{"compound": "orthorhombic Ge2ON2 (110) on a sulvanite-type Cu3VSe4 (110) substrate", "method": "r²SCAN+rVV10 with HSE06 band edges", "valence band step from the substrate to the film [eV]": -1.70, "conduction band step from the substrate to the film [eV]": 1.07}
{"compound": "hexagonal PtSb (10-10) on top of orthorhombic CdP2 (100)", "method": "r²SCAN+rVV10 with HSE06 band edges", "remark": "this method failed a lab check: a barrier's change between two metals on one substrate", "E_c − E_F at the interface [eV]": 1.10, "E_F − E_v at the interface [eV]": 1.02}
{"compound": "B1 CdO (100) deposited on orthorhombic InGaN2 (010) [wurtzite (10-10)]", "method": "r²SCAN+rVV10", "work of separation (WoS) [J/m^2]": 1.43, "shortest nearest-neighbor distance across the interface [Å]": 2.21, "interface dipole potential step ΔV [eV]": -1.09}
{"compound": "trigonal PtS2 (0001) deposited on rhombohedral RbSmO2 (0001)", "method": "r²SCAN+rVV10", "work of separation (WoS) [J/m^2]": 0.40, "shortest nearest-neighbor distance across the interface [Å]": 3.49, "interface dipole potential step ΔV [eV]": 3.41}
{"compound": "CdSeTe (Te content 68.75%)/CdMgTe (Cd content 43.75%) heterojunction, strained to Cd0.4375Mg0.5625Te (001)", "method": "HSE06 + SOC", "conduction band step from the first layer to the second layer [eV]": 0.827, "valence band step from the second layer to the first layer [eV]": 0.265, "theoretical band gap of the first layer [eV]": 1.086, "theoretical band gap of the second layer [eV]": 2.177}
{"compound": "Zn0.6875Cd0.3125Se0.8125Te0.1875/Hg0.6875Cd0.3125S0.8125Te0.1875 heterojunction, strained to InP (001)", "method": "HSE06 + SOC", "conduction band step from the first layer to the second layer [eV]": -1.118, "valence band step from the second layer to the first layer [eV]": -0.040, "theoretical band gap of the first layer [eV]": 1.674, "theoretical band gap of the second layer [eV]": 0.516}
{"compound": "F-43m InAs(110) on P-4m2 InGaAs2(112) [zincblende (110)], fit 2", "method": "r²SCAN+rVV10", "interfacial separation energy per unit area [J/m^2]": 1.45, "distance between the closest film and substrate atoms [Å]": 2.46, "interfacial dipole shift [eV]": -0.05}
{"compound": "triclinic In4Sn3O12 (100) deposited on cubic ZnS (110)", "method": "r²SCAN+rVV10", "work of separation (WoS) [J/m^2]": 0.87, "shortest nearest-neighbor distance across the interface [Å]": 1.94, "interface dipole potential step ΔV [eV]": -0.57}
{"compound": "LaOCl (001)/Al (111) interface", "method": "r²SCAN+rVV10", "remark": "this method failed a lab check: a work of adhesion's change between two substrates", "interfacial cleavage energy [J/m^2]": 0.28, "W_ad (capped at 2γ_metal) [J/m^2]": 0.28, "Young–Dupré contact angle [degrees]": 137}
{"compound": "P-for-Ge/Si substitution at the Ti5Si3(0001)/Si0.5Ge0.5(111) heterointerface", "system": "1.88 × 10¹⁴ atoms per square centimeter", "method": "HSE", "remark": "another sort of site lies lower; the contact is strongly strained; an idealized interface; the same calculation in r2SCAN failed its lab check", "energy for Ge-site substitution in the Si0.5Ge0.5 interior with respect to the main interfacial site [eV]": 2.16, "ΔE vs. main interface site (Ge site, 3rd atomic layer of Si0.5Ge0.5) [eV]": 1.49, "solute energy relative to the main interface site (substituted for Si, second atomic layer on the Ti5Si3 side) [eV]": 0.00, "energy for Si-site substitution in the Ti5Si3 interior with respect to the main interfacial site [eV]": 0.78}
{"compound": "GaAs0.625P0.375/AlP on Al0.1875Ga0.8125P(001)", "method": "HSE06 + SOC", "conduction band step from the first layer to the second layer [eV]": -0.604, "valence band step from the second layer to the first layer [eV]": 1.088, "theoretical band gap of the first layer [eV]": 1.728, "theoretical band gap of the second layer [eV]": 2.213}
{"compound": "crystalline MoN/a-ZrO2 interface, with 7 interfacial O atoms per nm²", "method": "r²SCAN with HSE06 band edges", "remark": "a learned potential made the glass; doubtful", "E_F − E_v at the interface [eV]": 2.611}
{"compound": "SiGe (001)/Ru2P interface", "method": "r²SCAN with HSE06 band edges", "remark": "this method failed its lab check", "E_c − E_F at the interface [eV]": 0.65, "E_F − E_v at the interface [eV]": 0.39}
{"compound": "monoclinic AlNbO4 (001) on a tetragonal PbTiO3 (100) substrate", "method": "r²SCAN+rVV10 with HSE06 band edges", "valence band step from the substrate to the film [eV]": -1.31, "conduction band step from the substrate to the film [eV]": 0.95}
{"compound": "orthorhombic YCuS2 (100) deposited on cubic GaSb (100)", "method": "r²SCAN+rVV10", "shortest nearest-neighbor distance across the interface [Å]": 2.34}
{"compound": "In3Ru/a-ZrO2 interface", "method": "r²SCAN with HSE06 band edges", "remark": "a learned potential made the glass; doubtful", "E_F − E_v at the interface [eV]": 3.945}
{"compound": "hexagonal Zr5Ge3 (10-10) deposited on full-Heusler Co2MnGe (110)", "method": "r²SCAN+rVV10", "work of separation (WoS) [J/m^2]": 3.64, "shortest nearest-neighbor distance across the interface [Å]": 2.48, "work function of the film minus that of the substrate [eV]": -1.14}
{"compound": "InAlP2 (110)/Zr3Cu4Si2 interface", "method": "r²SCAN", "γ_int [J/m^2]": 0.37}
{"compound": "cubic ScAl3 (111) deposited on rhombohedral Sb (0001)", "method": "r²SCAN+rVV10", "work of separation (WoS) [J/m^2]": 0.88, "shortest nearest-neighbor distance across the interface [Å]": 2.79, "work function of the film minus that of the substrate [eV]": 0.10}
{"compound": "epitaxial HfO2 deposited on Si (001), with 4 added O atoms", "method": "r²SCAN+rVV10", "remark": "carriers leaked into the film; not checked against measurements", "ion-clamped dielectric constant of the film perpendicular to its plane": 4.52}
{"compound": "hexagonal WC (10-10) on top of cubic BeSe (110)", "method": "r²SCAN+rVV10 with HSE06 band edges", "remark": "this method failed a lab check: a barrier's change between two metals on one substrate", "E_c − E_F at the interface [eV]": 1.03, "E_F − E_v at the interface [eV]": 2.31}
{"compound": "film of a-Sc0.9Y0.1O1.5 on 4H-SiC", "method": "dielectric-dependent PBE0", "remark": "a learned potential made the glass", "theoretical energy gap of the insulator [eV]": 5.958}
{"compound": "hexagonal YSi2 (10-10) deposited on inverse perovskite Ti3AlN (100)", "method": "r²SCAN+rVV10", "work of separation (WoS) [J/m^2]": 3.56, "shortest nearest-neighbor distance across the interface [Å]": 2.61, "work function of the film minus that of the substrate [eV]": 0.86}
{"compound": "ZrSi on Si(001), with segregated Ir", "method": "r²SCAN with HSE06 band edges", "remark": "this method failed its lab check", "E_c − E_F at the interface [eV]": 0.42, "E_F − E_v at the interface [eV]": 0.70}
{"compound": "cubic CoSi2 (111) deposited on rhombohedral KNdTe2 (10-14)", "method": "r²SCAN+rVV10", "shortest nearest-neighbor distance across the interface [Å]": 2.69, "interface dipole potential step ΔV [eV]": 1.25}
{"compound": "cubic SrHg (110) deposited on rutile-type IrO2 (100)", "method": "r²SCAN+rVV10", "work of separation (WoS) [J/m^2]": 2.84, "shortest nearest-neighbor distance across the interface [Å]": 2.36, "work function of the film minus that of the substrate [eV]": -3.23}
{"compound": "hexagonal Ti2AlC (0001) deposited on stannite-type Ag2ZnSnS4 (103)", "method": "r²SCAN+rVV10", "shortest nearest-neighbor distance across the interface [Å]": 2.34, "interface dipole potential step ΔV [eV]": -0.94}
{"compound": "R-3 Mo3Te4(11-20) on P-3m1 SnS2(0001)", "method": "r²SCAN+rVV10", "shortest nearest-neighbor distance across the interface [Å]": 3.39, "interface dipole potential step ΔV [eV]": -0.16}
{"compound": "SrZrO3/PbHfO3 heterojunction, strained to SrSnO3 (001)", "method": "a dielectric-dependent hybrid + SOC", "valence band step from the second layer to the first layer [eV]": -1.308, "theoretical band gap of the first layer [eV]": 5.894, "theoretical band gap of the second layer [eV]": 3.458}
{"compound": "D03 Fe3Si (111) deposited on cubic BaSe (100)", "method": "r²SCAN+rVV10", "remark": "this method failed a lab check: work of separation", "work of separation (WoS) [J/m^2]": 1.02}
{"compound": "BeTe (110)/WGe2 interface", "method": "r²SCAN", "γ_int [J/m^2]": 1.34}
{"compound": "MoTeSe/MoSe2 vdW heterojunction", "method": "HSE06 with r²SCAN's spin-orbit shift", "theoretical band gap of the bottom layer [eV]": 1.795, "theoretical band gap of the top layer [eV]": 1.592}